Computed values

crystal  space group  functional  resistivity times mean free path along worst axis [×10⁻¹⁶ Ω m²]
YScB4  #191  r2SCAN  14.7